Calculated properties

amorphous HfO2 with 6.7 OH per 100 Å² of surface, tetrakis(dimethylamido)hafnium adsorbed on a full inhibitor layer of FC6H4NH2 (bound by FC6H4NH2 + OH* → C6H5NF* + H2O; 3.3 per nm²), less one molecule per cell,, 1.19 nm² supercell by r²SCAN+rVV10 (remark: not checked against measurements; one patch of a glass that a learned potential made) -> molecular E_ads, negative for exothermic adsorption -1.19 eV
bare Mo(110) slab, MoF6 adsorbed on a full inhibitor layer of butanal (bound by butanal → C4H7O* + ½ H2; 5.9 per nm²), less one molecule per cell,, 1.54 nm² supercell by optB88-vdW//r²SCAN+rVV10 (remark: not checked against measurements; it binds more strongly between the inhibitors; the adsorbed precursor is ionized, so this holds only at about one per cell) -> molecular E_ads, negative for exothermic adsorption -1.63 eV
bare (100) face of TiN, bis(ethylcyclopentadienyl)ruthenium adsorbed on a full inhibitor layer of methanesulfonic acid (bound by MeSO3H → CH3SO3* + ½ H2; 5.6 per nm²), 1.78 nm² supercell by rev-vdW-DF2//r²SCAN+rVV10 (remark: not checked against measurements) -> molecular E_ads, negative for exothermic adsorption -0.59 eV
a-SiO2 with 4.1 F/nm², (1-ethyl-1,4-cyclohexadiene)(ethylbenzene)ruthenium adsorbed, 1.45 nm² supercell by optB88-vdW//r²SCAN+rVV10 (remark: not checked against measurements; crowded by its periodic images; one patch of a glass that a learned potential made; the slab has a lower form) -> molecular E_ads, negative for exothermic adsorption -1.14 eV
bare Ru(0001) slab, bis(acetylacetonato)dicarbonylruthenium adsorbed on a full inhibitor layer of bis(dimethylamino)dimethylsilane (bound by SiMe2(NMe2)2 → SiC6H17N2* + ½ H2; 1.9 per nm²), 1.57 nm² supercell by optB88-vdW//r²SCAN+rVV10 (remark: not checked against measurements) -> molecular E_ads, negative for exothermic adsorption -0.97 eV
bare W(110) slab, H2 adsorbed on a full inhibitor layer of (dimethylamino)trimethylsilane (bound by SiMe3(NMe2) → SiC5H14N* + ½ H2; 2.0 per nm²), 1.48 nm² supercell by r²SCAN+rVV10 (remark: this method missed its lab check on layers' densities and losses) -> molecular E_ads, negative for exothermic adsorption -0.04 eV
bare Cu(111) slab, tetraisopropoxohafnium adsorbed on a full inhibitor layer of acetic acid (bound by AcOH → C2H3O2* + ½ H2; 6.7 per nm²), less one molecule per cell,, 1.48 nm² supercell by optB88-vdW//r²SCAN+rVV10 (remark: not checked against measurements) -> molecular E_ads, negative for exothermic adsorption -1.13 eV
hydrogen-terminated silicon (110) surface with one H atom on each topmost Si, MoCl5 adsorbed, 1.25 nm² supercell by HSE06-D3(BJ)//r²SCAN+rVV10 (remark: not checked against measurements; its electronic state is in doubt) -> molecular E_ads, negative for exothermic adsorption -0.62 eV
amorphous MoO3 with 4.1 OH/nm² (model of the native oxide on Mo), H2O adsorbed on a full inhibitor layer of ethanol (bound by EtOH + OH* → C2H5O* + H2O; 3.4 per nm²), 1.46 nm² supercell by ωB97M-V//r²SCAN+rVV10 (remark: r2SCAN+rVV10 missed its lab check on layers' densities and losses; one patch of a glass that a learned potential made) -> molecular E_ads, negative for exothermic adsorption -0.40 eV